Computed values

Within r2SCAN+rVV10, amorphous Ag–Sb–Se (7 at.% Ag, 25 at.% Sb and 68 at.% Se) (remark: a learned potential made the glass) is found to have a harmonic specific heat at 500 K of 0.269 J/(g K) and a harmonic specific heat at 600 K of 0.270 J/(g K). amorphous Fe–Y–Si–B (60 at.% Fe, 19 at.% Y, 7 at.% Si and 14 at.% B) was studied in DFT-r2SCAN (remark: a learned potential made the glass), where its harmonic specific heat at 100 K equals 0.241 J/(g K), its harmonic specific heat at 150 K equals 0.323 J/(g K), its harmonic specific heat at 200 K equals 0.369 J/(g K), its harmonic specific heat at 250 K equals 0.397 J/(g K), its harmonic specific heat at room temperature equals 0.414 J/(g K) and its harmonic specific heat at 400 K equals 0.435 J/(g K). amorphous Al-Mg-Y-O-N (cation ratio Al:Mg:Y = 51:29:20, N/(N+O) = 0.23) was studied in r2SCAN+rVV10 (remark: a learned potential made the glass), where its harmonic specific heat at 500 K equals 0.827 J/(g K) and its harmonic specific heat at 600 K equals 0.863 J/(g K). Within r2SCAN+rVV10, amorphous SiN (atomic ratio Si:N = 82:18, 2.577 g/cc) (remark: a learned potential made the glass) is found to have a harmonic specific heat at 100 K of 0.261 J/(g K), a harmonic specific heat at 150 K of 0.425 J/(g K), a harmonic specific heat at 200 K of 0.553 J/(g K), a harmonic specific heat at 250 K of 0.648 J/(g K), a harmonic specific heat at room temperature of 0.717 J/(g K) and a harmonic specific heat at 400 K of 0.806 J/(g K). amorphous Si-Al-O-N (cation ratio Si:Al = 76:24, N/(N+O) = 0.16) was studied in r2SCAN+rVV10 (remark: a learned potential made the glass), where its harmonic specific heat at 500 K equals 0.977 J/(g K) and its harmonic specific heat at 600 K equals 1.04 J/(g K). Within r2SCAN+rVV10, amorphous Al50Si50 oxynitride with 6% N (remark: a learned potential made the glass) is found to have a harmonic specific heat at 500 K of 0.991 J/(g K) and a harmonic specific heat at 600 K of 1.05 J/(g K). amorphous Co–Zr (81 at.% Co and 19 at.% Zr) was studied in DFT-r2SCAN (remark: a learned potential made the glass), where its harmonic specific heat at 100 K equals 0.231 J/(g K), its harmonic specific heat at 150 K equals 0.299 J/(g K), its harmonic specific heat at 200 K equals 0.331 J/(g K), its harmonic specific heat at 250 K equals 0.348 J/(g K), its harmonic specific heat at room temperature equals 0.358 J/(g K) and its harmonic specific heat at 400 K equals 0.369 J/(g K). amorphous Fe–Al–B (72 at.% Fe, 5 at.% Al and 23 at.% B) was studied in DFT-r2SCAN (remark: a learned potential made the glass), where its harmonic specific heat at 100 K equals 0.230 J/(g K), its harmonic specific heat at 150 K equals 0.338 J/(g K), its harmonic specific heat at 200 K equals 0.405 J/(g K), its harmonic specific heat at 250 K equals 0.449 J/(g K), its harmonic specific heat at room temperature equals 0.478 J/(g K) and its harmonic specific heat at 400 K equals 0.512 J/(g K). amorphous Zn78In14Sn8 oxide was studied in r2SCAN+rVV10 (remark: a learned potential made the glass), where its harmonic specific heat at 100 K equals 0.215 J/(g K), its harmonic specific heat at 150 K equals 0.305 J/(g K), its harmonic specific heat at 200 K equals 0.372 J/(g K), its harmonic specific heat at 250 K equals 0.420 J/(g K), its harmonic specific heat at room temperature equals 0.454 J/(g K) and its harmonic specific heat at 400 K equals 0.495 J/(g K). Within r2SCAN+rVV10, amorphous SnSiAlOx (Sn:Si:Al = 56:30:14) (remark: a learned potential made the glass) is found to have a harmonic specific heat at 100 K of 0.178 J/(g K), a harmonic specific heat at 150 K of 0.273 J/(g K), a harmonic specific heat at 200 K of 0.350 J/(g K), a harmonic specific heat at 250 K of 0.412 J/(g K), a harmonic specific heat at room temperature of 0.459 J/(g K) and a harmonic specific heat at 400 K of 0.525 J/(g K). Within r2SCAN+rVV10, amorphous In–Ge–Se (5 at.% In, 8 at.% Ge and 87 at.% Se) (remark: a learned potential made the glass) is found to have a harmonic specific heat at 100 K of 0.223 J/(g K), a harmonic specific heat at 150 K of 0.261 J/(g K), a harmonic specific heat at 200 K of 0.280 J/(g K), a harmonic specific heat at 250 K of 0.290 J/(g K), a harmonic specific heat at room temperature of 0.296 J/(g K) and a harmonic specific heat at 400 K of 0.302 J/(g K). Within r2SCAN+rVV10, amorphous BiGeTeOx (Bi:Ge:Te = 44:5:51) (remark: a learned potential made the glass) is found to have a harmonic specific heat at 500 K of 0.335 J/(g K) and a harmonic specific heat at 600 K of 0.344 J/(g K). amorphous Si75Zr25 oxide was studied in r2SCAN+rVV10 (remark: a learned potential made the glass), where its harmonic specific heat at 100 K equals 0.235 J/(g K), its harmonic specific heat at 150 K equals 0.362 J/(g K), its harmonic specific heat at 200 K equals 0.466 J/(g K), its harmonic specific heat at 250 K equals 0.551 J/(g K), its harmonic specific heat at room temperature equals 0.621 J/(g K) and its harmonic specific heat at 400 K equals 0.726 J/(g K). Within DFT-r2SCAN, amorphous Fe–Ta–B (66 at.% Fe, 10 at.% Ta and 24 at.% B) (remark: a learned potential made the glass) is found to have a harmonic specific heat at 100 K of 0.190 J/(g K), a harmonic specific heat at 150 K of 0.267 J/(g K), a harmonic specific heat at 200 K of 0.315 J/(g K), a harmonic specific heat at 250 K of 0.346 J/(g K), a harmonic specific heat at room temperature of 0.367 J/(g K) and a harmonic specific heat at 400 K of 0.393 J/(g K). Within r2SCAN+rVV10, amorphous Hf-Al-Si-O-N (cation ratio Hf:Al:Si = 70:25:5, N/(N+O) = 0.5) (remark: a learned potential made the glass) is found to have a harmonic specific heat at 500 K of 0.349 J/(g K) and a harmonic specific heat at 600 K of 0.363 J/(g K). amorphous C94Si6 at 2.103 g/cm³ was studied in r2SCAN+rVV10 (remark: a learned potential made the glass), where its harmonic specific heat at 100 K equals 0.155 J/(g K), its harmonic specific heat at 150 K equals 0.311 J/(g K), its harmonic specific heat at 200 K equals 0.477 J/(g K), its harmonic specific heat at 250 K equals 0.637 J/(g K), its harmonic specific heat at room temperature equals 0.786 J/(g K) and its harmonic specific heat at 400 K equals 1.04 J/(g K). Within r2SCAN+rVV10, amorphous La-Hf-O-N (cation ratio La:Hf = 54:46, N/(N+O) = 0.33) (remark: a learned potential made the glass) is found to have a harmonic specific heat at 100 K of 0.139 J/(g K), a harmonic specific heat at 150 K of 0.193 J/(g K), a harmonic specific heat at 200 K of 0.233 J/(g K), a harmonic specific heat at 250 K of 0.260 J/(g K), a harmonic specific heat at room temperature of 0.280 J/(g K) and a harmonic specific heat at 400 K of 0.304 J/(g K). amorphous ZnAlSnOx (Zn:Al:Sn = 74:18:8) was studied in r2SCAN+rVV10 (remark: a learned potential made the glass), where its harmonic specific heat at 100 K equals 0.232 J/(g K), its harmonic specific heat at 150 K equals 0.333 J/(g K), its harmonic specific heat at 200 K equals 0.411 J/(g K), its harmonic specific heat at 250 K equals 0.469 J/(g K), its harmonic specific heat at room temperature equals 0.511 J/(g K) and its harmonic specific heat at 400 K equals 0.566 J/(g K). amorphous In–As–Se–S (17 at.% In, 21 at.% As, 56 at.% Se and 6 at.% S) was studied in r2SCAN+rVV10 (remark: a learned potential made the glass), where its harmonic specific heat at 100 K equals 0.217 J/(g K), its harmonic specific heat at 150 K equals 0.257 J/(g K), its harmonic specific heat at 200 K equals 0.276 J/(g K), its harmonic specific heat at 250 K equals 0.286 J/(g K), its harmonic specific heat at room temperature equals 0.292 J/(g K) and its harmonic specific heat at 400 K equals 0.298 J/(g K). Within r2SCAN+rVV10, amorphous Sn–Ge–Se (14 at.% Sn, 17 at.% Ge and 69 at.% Se) (remark: a learned potential made the glass) is found to have a harmonic specific heat at 100 K of 0.209 J/(g K), a harmonic specific heat at 150 K of 0.248 J/(g K), a harmonic specific heat at 200 K of 0.267 J/(g K), a harmonic specific heat at 250 K of 0.278 J/(g K), a harmonic specific heat at room temperature of 0.284 J/(g K) and a harmonic specific heat at 400 K of 0.290 J/(g K). amorphous AlZrSiMgOx (Al:Zr:Si:Mg = 52:20:19:9) was studied in r2SCAN+rVV10 (remark: a learned potential made the glass), where its harmonic specific heat at 100 K equals 0.215 J/(g K), its harmonic specific heat at 150 K equals 0.360 J/(g K), its harmonic specific heat at 200 K equals 0.483 J/(g K), its harmonic specific heat at 250 K equals 0.583 J/(g K), its harmonic specific heat at room temperature equals 0.661 J/(g K) and its harmonic specific heat at 400 K equals 0.770 J/(g K). amorphous Hf-Sc-O-N (cation ratio Hf:Sc = 54:46, N/(N+O) = 0.5) was studied in r2SCAN+rVV10 (remark: a learned potential made the glass), where its harmonic specific heat at 500 K equals 0.390 J/(g K) and its harmonic specific heat at 600 K equals 0.403 J/(g K). Within r2SCAN+rVV10, amorphous Si77Zn23 oxide (remark: a learned potential made the glass; the cells have voids) is found to have a harmonic specific heat at 500 K of 0.852 J/(g K) and a harmonic specific heat at 600 K of 0.903 J/(g K). Within r2SCAN+rVV10, amorphous Al46Zr30Si15Hf9 oxide (remark: a learned potential made the glass) is found to have a harmonic specific heat at 100 K of 0.183 J/(g K), a harmonic specific heat at 150 K of 0.299 J/(g K), a harmonic specific heat at 200 K of 0.396 J/(g K), a harmonic specific heat at 250 K of 0.473 J/(g K), a harmonic specific heat at room temperature of 0.533 J/(g K) and a harmonic specific heat at 400 K of 0.614 J/(g K).